According to r2SCAN, LaBi2O4Br in P4/mmm has an electronic dielectric constant of 5.47, a min. optical phonon freq. (Γ point) of 53 1/cm, a highest Γ-point phonon frequency including LO–TO splitting of 518 1/cm and an average polar-mode frequency ⟨ω⟩ of 74 1/cm.

According to r2SCAN, BeThB<sub>2</sub>O<sub>6</sub> in C2/c has an electronic dielectric constant of 3.44, a min. optical phonon freq. (Γ point) of 107 1/cm, a highest Γ-point phonon frequency including LO–TO splitting of 1517 1/cm and an average polar-mode frequency ⟨ω⟩ of 200 1/cm.

According to r2SCAN, ordered PbBr<sub>0.5</sub>Cl<sub>1.5</sub> in P2<sub>1</sub>/m has an electronic dielectric constant of 5.06.

At the r2SCAN level, Hf<sub>2</sub>PtN<sub>2</sub>I<sub>4</sub> in C2/m shows an electronic dielectric constant of 5.76.

According to r2SCAN, CaBeBr4 in Cmcm has an electronic dielectric constant of 3.08, a wavenumber of the softest optical phonon of 31 1/cm, a highest Γ-point phonon frequency including LO–TO splitting of 599 1/cm and a combined spectral width of the hyperbolic regions of 194 1/cm.

At the r2SCAN level, AlRbSe<sub>2</sub> in C2/c shows an electronic dielectric constant of 3.78.

At the r2SCAN level, BaS<sub>2</sub>C<sub>2</sub>N<sub>2</sub> in C2/c shows an electronic dielectric constant of 3.14, a min. optical phonon freq. (Γ point) of 27 1/cm and a highest Γ-point phonon frequency including LO–TO splitting of 2130 1/cm.

According to r2SCAN, CaSr<sub>7</sub>Si<sub>4</sub>S<sub>16</sub> in P1 has an electronic dielectric constant of 4.36, a min. optical phonon freq. (Γ point) of 41 1/cm, a highest Γ-point phonon frequency including LO–TO splitting of 576 1/cm and an average polar-mode frequency ⟨ω⟩ of 73 1/cm.

According to r2SCAN, PbSrI<sub>4</sub> in Pmc2<sub>1</sub> has an electronic dielectric constant of 4.86.

According to r2SCAN, elpasolite GaKRb<sub>2</sub>F<sub>6</sub> in Fm-3m has an electronic dielectric constant of 2.05, a min. optical phonon freq. (Γ point) of -40 1/cm and a highest Γ-point phonon frequency including LO–TO splitting of 549 1/cm.

At the r2SCAN level, cotunnite-type ZrO<sub>2</sub> shows an electronic dielectric constant of 5.77, a min. optical phonon freq. (Γ point) of 112 1/cm, a highest Γ-point phonon frequency including LO–TO splitting of 714 1/cm and an average polar-mode frequency ⟨ω⟩ of 236 1/cm. Measurements on ZrO2 (phase not stated) find an electronic permittivity of 4.8 (refractive index squared).

According to r2SCAN, HfTl<sub>2</sub>F<sub>6</sub> in R3m has an electronic dielectric constant of 2.36, a min. optical phonon freq. (Γ point) of -66 1/cm and a highest Γ-point phonon frequency including LO–TO splitting of 598 1/cm.

According to r2SCAN, PdGeO<sub>3</sub> in Pmma has an electronic dielectric constant of 4.71.

According to r2SCAN, Zr<sub>2</sub>LiN<sub>3</sub> in Cmcm has an electronic dielectric constant of 7.53, a min. optical phonon freq. (Γ point) of 156 1/cm, a highest Γ-point phonon frequency including LO–TO splitting of 865 1/cm and an average polar-mode frequency ⟨ω⟩ of 305 1/cm.

According to r2SCAN, Li<sub>6</sub>TeO<sub>6</sub> in R-3 has an electronic dielectric constant of 2.93.

According to HSE06, NaI2O4F3 in C2/m has an electronic dielectric constant of 2.65, a min. optical phonon freq. (Γ point) of 45 1/cm, a highest Γ-point phonon frequency including LO–TO splitting of 928 1/cm, a static birefringence Δn(0) of 2.58 and a lowest IR-active phonon frequency of 78 1/cm.

At the r2SCAN level, Pt<sub>2</sub>NaSe<sub>3</sub> in R-3m shows an electronic dielectric constant of 10.70.

According to r2SCAN, SnCs<sub>2</sub>GeBr<sub>6</sub> in Cm has an electronic dielectric constant of 5.94.

At the r2SCAN level, LuBO<sub>3</sub> in Cmcm shows an electronic dielectric constant of 3.21, a min. optical phonon freq. (Γ point) of 47 1/cm and a highest Γ-point phonon frequency including LO–TO splitting of 1434 1/cm.

At the r2SCAN level, UCaO<sub>4</sub> in R-3m shows an electronic dielectric constant of 5.63, a min. optical phonon freq. (Γ point) of 161 1/cm, a highest Γ-point phonon frequency including LO–TO splitting of 757 1/cm, a lowest IR-active phonon frequency of 161 1/cm and a static birefringence Δn(0) of 0.85.

According to HSE06, hexagonal LiZnSb in P63mc has an electronic dielectric constant of 13.83, a min. optical phonon freq. (Γ point) of 65 1/cm and a highest Γ-point phonon frequency including LO–TO splitting of 264 1/cm.

At the r2SCAN level, VO2(OH) in C2 shows an electronic dielectric constant of 5.49.

According to r2SCAN, Cs2O in P-3m1 has an electronic dielectric constant of 4.09.

At the r2SCAN level, In<sub>5</sub>TlS<sub>6</sub> in P2<sub>1</sub>/m shows an electronic dielectric constant of 7.62.